PBEsol on rescaled r2SCAN geometries run on RuO2 (space group P42/mnm), S trapped at a vacancy of O, S next to 3 Ru and 1 O (remark: not checked against measurements; run without spin, though r2SCAN would give the crystal moments) finished: interstitial S–vacancy binding energy without zero-point correction (positive = attractive) = 4.86 eV, energy released when the vacancy captures an interstitial S atom (positive if exothermic, with r²SCAN zero-point correction) = 4.90 eV
RPBE//rev-vdW-DF2 run on H loss from adsorbed cyclopentadienyl to give cyclo[CCHCHCHCH]* and H* on Rh(100) finished: intrinsic activation energy of the surface step, from the adsorbed reactant = 1.39 eV
DD-PBE0 on HSE06 geometries run on beta-Ga2O3, Zn at the Ga position neighboring a vacancy on the O sublattice (Zn_Ga–V_O), charge 0, spin 1/2, on the O site with 3 Ga at a mean 1.91 Å and the Ga site with 6 O at a mean 2.00 Å, about C1 symmetry, nucleus: O with 3 Ga at 1.84 to 1.95 Å, 1.85 Å from the atom with the most spin (remark: this charge is never the stable one) finished: a_iso(¹⁷O) = -51.7 MHz, axial component of the ¹⁷O hyperfine tensor, (A∥ − A_iso)/2 = -10.5 MHz, quadrupolar coupling constant χ of oxygen-17 = 6.69 MHz, spin density integrated over the atom's Voronoi cell = 0.064 electrons
transition-state theory on RPBE//r2SCAN+rVV10 run on clean (2×2)-reconstructed InN(000-1) with indium adatoms, reaction C3H8(g) → CH(CH3)2* + H* (dissociative adsorption; CH(CH3)2 goes to the In adatom and H to the N rest atom) at an adatom and the nearest rest atom (bare In and bare N), 1.30 nm² cell (remark: r2SCAN+rVV10 missed its lab check on barriers; a spin crossing wasn't calculated) finished: log10 of the number of barrier crossings per second per free site from the gas at 1 Torr, 400 °C = -2.9, log10 of the number of barrier crossings per second per free site from the gas at 1 Torr, 550 °C = -1.8, log10 of the number of barrier crossings per second per free site from the gas at 1 Torr, 700 °C = -1.0
ωB97M-V/SMD//B3LYP-D4 run on the intermediate in the aqueous cleavage of the Si-O bond of Si(OH)3-OSi(NH2)3 (a cluster model of silicon oxynitride) by acid hydrolysis with H3O⁺, 3 further explicit waters, etchant at 1 mol/L, associative path; at this point: adduct finished: Wiberg bond order (WBO) of the silicon–oxygen bond to the leaving group = 0.50, q_IAO(central Si) = 1.87 e, net atomic charge of the leaving O from IAO population analysis = -1.00 e
HSE run on wurtzite GaN (space group P63mc), S on N's site next to a vacancy of Ga, charge +1, spin 3/2, about C3v symmetry, nucleus: Ga with 4 N at 1.94 to 1.98 Å, 4.95 Å from the atom with the most spin (remark: the ground state is unsure; the isotropic part lacks core polarization) finished: isotropic hyperfine parameter a(⁶⁹Ga) = -2.33 MHz, ⁶⁹Ga anisotropic hyperfine parameter b (A∥ = a + 2b) = 0.19 MHz
PBE0-D3(BJ) on r2SCAN+rVV10 geometries run on CaMgSi2O6 in the amorphous state, reaction Ca-O + H2 → Ca-H + H-O of one molecule with one Ca-O bond, at one 2.33 Å bond picked as typical, with the attacked Ca bonded to 8 O, and the leaving O to 1 Si, 1 Mg and 2 Ca at angles of 84°, 91° and 140° to the bond (remark: the same calculation in r2SCAN+rVV10 missed its lab check on reaction energies; a learned potential made the glass; other bonds change too; the search is unsure in glasses with a metal) finished: reaction energy relative to the gas-phase molecule and the pristine glass (negative = exothermic) = 1.84 eV
HSE run on 3C-SiC (space group F-43m, #216), Ni at the Si position (Ni_Si), 3C polytype, charge +1, spin 1/2, about C3v symmetry, nucleus: Ni with 4 C at 1.92 to 1.93 Å, part of the defect and with the most spin (remark: transition-metal guests' couplings missed their lab check; much of the isotropic part may be the PAW potential's error; the orbital term is left out, and may be large) finished: smallest-magnitude principal value of the ⁶¹Ni hyperfine tensor = -54.1 MHz, nickel-61 hyperfine interaction tensor eigenvalue of second-largest magnitude = 72.7 MHz, ⁶¹Ni principal hyperfine coupling constant (largest in magnitude) = 72.7 MHz, core-polarization contribution to the ⁶¹Ni isotropic hyperfine coupling constant = 59.3 MHz
HSE06 on r2SCAN geometries run on amorphous Ga-Zn oxide (Ga:Zn = 5:1), Ga atom (bonded to 4 O; 1.96 Å from the defect) at an O vacancy (charge +2; the missing O was bonded to 2 Ga and 1 Zn; nearest metals Ga at 2.0 Å, Ga at 2.1 Å, Zn at 2.5 Å, Ga at 3.6 Å and Zn at 3.7 Å) (remark: such values missed their lab check; a learned potential made the glass; the sign means little, as η is near 1) finished: ⁷¹Ga quadrupole coupling C_Q (eQV_zz/h) = -25.2 MHz
LAK on r2SCAN geometries run on amorphous Ga-Zn oxide (Ga:Zn = 1:5), Zn atom (bonded to 5 O at 1.97 to 2.44 Å), defect-free, quenched sample 7 (remark: such values missed their lab check; a learned potential made the glass) finished: C_Q(⁶⁷Zn) = 6.4 MHz
r2SCAN + Landauer transport run on Al-for-Co substitution at the Σ9 (221)[1-10] STGB of fluorite-structured CoSi2, 0.79 solute atoms per nm² (remark: this method missed its lab check on pure metals' clean boundaries; may not be converged) finished: RA_doped − RA_clean = -0.18 fΩ m², RA = 1.80 fΩ m², mean electron reflection probability = 59.4 %, Landauer conductance per unit area = 0.3301 ×10¹⁵ S/m²
HSE06 on r2SCAN geometries run on a-In–Ga–Zn–O with cation ratio In:Ga:Zn = 3:2:1, Ga atom (bonded to 5 O; 3.70 Å from the defect) at an O vacancy holding one H (charge +1; as H on metal; the missing O was bonded to 2 In and 1 Ga; nearest metals Ga at 1.8 Å, In at 2.2 Å, In at 2.3 Å, In at 3.6 Å and Ga at 3.7 Å) (remark: such values missed their lab check; a learned potential made the glass) finished: ⁷¹Ga quadrupole coupling C_Q (eQV_zz/h) = 16.1 MHz
HSE06 ΔSCF on r2SCAN+rVV10 geometries run on Cl-terminated Si(100)-(2×1) (one Cl per dimer atom), C atom (in CH3; bonded to 3 H, and to Si of the surface) of reacted AlMeCl2 (split into AlCl3 (with Cl from the slab, with no bond to the surface) and CH3 (on Si)), coverage 0.85 per nm² (remark: not checked against measurements; other products may be lower) finished: core-level C 1s binding-energy shift (relative to C bonded to 3 H and Al in gaseous AlMeCl2) = -0.72 eV
RPBE//rev-vdW-DF2 run on reaction SiHCl3* → SiHCl2* + Cl* on Si-terminated Mo3Si(110) precovered with 3.7 PF3 per nm², 1.35 nm² cell (remark: a lower path, on which other bonds change too, may exist; any barrier to entering the layer is left out) finished: apparent activation energy relative to the gas-phase reactant = 1.53 eV
LAK on r2SCAN geometries run on amorphous In-Ga-Zn oxide (In:Ga:Zn = 5:1:6), O atom (bonded to 3 In and 1 Zn; 3.93 Å from the defect) at interstitial H (charge -1; as a hydroxyl; nearest metals Zn at 2.4 Å, Zn at 2.4 Å, In at 2.6 Å, In at 2.7 Å and Ga at 3.1 Å) (remark: such values missed their lab check; a learned potential made the glass; it may ionize in a larger cell; metals trap two of the electrons, and in HSE06 such forms are almost never as stable as charge +1) finished: oxygen-17 quadrupolar coupling C_Q = -1.73 MHz
DD-r2SCAN run on HfZrO4 (space group Pc, #7), Ti at the Hf position (Ti_Hf), net spin 2 μB at charge +2 and 1 μB at charge +1 (remark: the same atoms are lower as another defect; the host itself traps this carrier about as well) finished: (+/2+) defect level above the top of the valence band = 0.82 eV, (+/2+) defect level below the bottom of the conduction band = 5.51 eV
PBEsol ΔSCF on r2SCAN+rVV10 geometries run on (0001) surface of ruthenium with every fcc hollow occupied by one hydrogen atom, Al atom (bonded to 3 H and N, and to 3 Ru of the surface) of intact adsorbed AlH3(NMe3), coverage 0.99 per nm² (remark: its lab check passed, but had no case like this; its calibration, in a metal, may not carry over) finished: Al 2p3/2 binding energy (referenced to the Fermi level, calibrated to one measured line) = 73.07 eV
r²SCAN run on Co substituting for Al at the Σ9 (221)[1-10] symmetric tilt grain boundary in CsCl-type RuAl, 3.75 solute atoms per nm² finished: minimum Co–Ru separation = 2.32 Å, minimum Co–Al separation = 2.71 Å, Bader charge of the Co solute = -0.08 e, dilation normal to the GB plane relative to the clean GB = -0.03 Å, Co impurity moment = 1.96 Bohr magnetons
RPBE ΔSCF on r2SCAN+rVV10 geometries run on clean Ta(110), Cl atom (bonded to 3 Ta of the surface) of the adsorbed product of the step HfCl4 → HfCl3* + Cl*, coverage 0.81 per nm² (remark: not checked against measurements; the product may have lower forms) finished: Cl 2p3/2 binding energy shift relative to Cl bonded to Hf in gas-phase HfCl4 (work function of the adsorbate-free surface added) = -1.63 eV
r²SCAN run on amorphous In-Ga oxide (In:Ga = 2:1), O atom (bonded to 2 In and 1 Ga; 2.63 Å from the defect) at an O vacancy holding one H (charge +1; as H on metal; the missing O was bonded to 2 In and 2 Ga; nearest metals In at 1.9 Å, Ga at 2.0 Å, In at 2.1 Å, Ga at 2.9 Å and Ga at 3.6 Å) (remark: not checked against measurements; a learned potential made the glass; includes a lasting rearrangement of the glass; without the cell's charged background, about 0.2 eV higher per unit of positive charge; with the core hole its sign may differ) finished: initial-state O 1s core-level shift (CLS) from the mean O binding energy in the defect-free film = -0.32 eV, O 1s BE shift (initial state only, same atom, defective minus pristine) = -0.21 eV
HSE run on argutite (GeO2), Al at the Ge position neighboring Ga at the Ge position (Al_Ge–Ga_Ge), charge -1, spin 1/2, about Cs symmetry, nucleus: Ge with 6 O at 1.83 to 1.95 Å, 1.95 Å from the atom with the most spin finished: CQ(⁷³Ge) = 22.9 MHz, nuclear quadrupole coupling asymmetry η = 0.24, spin density integrated over the atom's Voronoi cell = -0.008 electrons, s-projected spin magnetization within the atom's PAW sphere = -0.003 electrons, integrated p spin density inside the atomic PAW sphere = -0.007 electrons, d-orbital spin population in the atom's PAW sphere = -0.002 electrons
r²SCAN run on an O vacancy with added 2 H near the interface of amorphous ZrO2 on amorphous SiO2, 0.3 Å into the amorphous ZrO2 from interface 1 (remark: one site in one model; a lower structure may be missing; not checked against measurements) finished: E_bind(2 H) referenced to free atoms, positive for binding, q = +2 for both initial and final states = 4.99 eV, energy released on binding 2 free H atoms, for EF at mid-gap of amorphous ZrO2 = 4.99 eV
r2SCAN+rVV10 run on low-cristobalite SiO2(101) (single-silanol coverage: 4.9 nm⁻²), gain peak (mostly the O-H stretch of weakly hydrogen-bonded OH bonded to Si; the 3rd highest in wavenumber of 3 such) in the infrared difference spectrum (after less before, reacting groups only, field normal to the surface, 20 cm-1 line width) of the step Hf-O-H* + ZrCl4 → Hf-O-ZrCl3* + HCl (earlier: HfCl4 binds at O-H and loses Cl as HCl, then H2O replaces the grafted group's Cl with OH, releasing HCl (three times)), 1.6 nm² cell (remark: such values missed their lab check in r2SCAN+rVV10; the product may have lower forms) finished: ν̃_harm = 3634 cm^-1
harmonic transition-state theory on rev-vdW-DF2 run on WBr5* → WBr4* + Br* over Si-terminated tetragonal WSi2(112) in the presence of 3.2 N(CH3)2 per nm², 1.24 nm² cell (remark: this method missed its lab check on clean surfaces' barriers; the barrier may be too high, as the path starts above the reactants' lowest state; the surface itself rearranges; the layer rearranges into a higher form than its reference, and a lower one may exist; may be too fast, as any rise to the separated fragments isn't counted) finished: log10(k1/s⁻¹), forward step, T = 200 °C = 6.4, log10(k1/s⁻¹), forward step, T = 300 °C = 7.5, log10(k1/s⁻¹), forward step, T = 400 °C = 8.3, log10 of the unblocked reaction probability per gas-surface encounter at 300 °C (no blocking by the layer) = 0.0